Q: What does PBEsol (partly with r2SCAN force constants) + T-matrix give for a tantalum substitutional on zinc in IGZO in R3m (ordered model, charge +3) (remark: not checked against measurements; the defect's scattering is probably a little low; a weak resonance can come from the cell's size; the real, disordered material conducts heat much less well)?
A: The frequency of resonant phonon scattering is 2.0 THz.

Q: What does r2SCAN + T-matrix give for Pt on C's site in C in Fd-3m (charge +1, 1 unpaired electron) (remark: not checked against measurements; leaves out scattering by the defect's spin or reorientation; rough, as its electronic state depends on the k-points; the force constants are rough)?
A: The frequency of resonant phonon scattering is 3.9 THz.

Q: What does r2SCAN + T-matrix give for a substitutional bismuth atom in diamond-cubic germanium (charge +1) (remark: not checked against measurements)?
A: The frequency of resonant phonon scattering is 1.6 THz.

Q: What does PBEsol (partly with r2SCAN force constants) + T-matrix give for a ruthenium substitutional on carbon in 3C-carborundum (neutral) (remark: not checked against measurements; from a small supercell, whose images affect the defect strongly)?
A: The frequency of resonant phonon scattering is 2.9 THz.

Q: What does r2SCAN + T-matrix give for Ag on Si's site in diamond cubic Si in Fd-3m (charge +1) (remark: not checked against measurements; rough, as its electronic state depends on the k-points; sensitive to a small gap between the defect's levels)?
A: The frequency of resonant phonon scattering is 1.5 THz.

Q: What does HSE06 (partly with r2SCAN force constants) + T-matrix give for a silicon interstitial in ZB gallium(III) arsenide (charge +2) (remark: not checked against measurements; the defect's scattering is probably a little low; a weak resonance can come from the cell's size; from a small supercell, whose images affect the defect strongly)?
A: The frequency of resonant phonon scattering is 3.8 THz.

Q: What does r2SCAN + T-matrix give for a fluorine substitutional on oxygen in alpha-beryllia (charge +1) (remark: not checked against measurements; the defect's scattering is probably a little low; a weak resonance can come from the cell's size)?
A: The frequency of resonant phonon scattering is 7.0 THz.

Task: estimate the r2SCAN + T-matrix result for a ruthenium substitutional on aluminum in w-aluminium nitride (charge +1) (remark: not checked against measurements; the defect's scattering is probably a little low; a weak resonance can come from the cell's size).
Answer: frequency of resonant phonon scattering 2.8 THz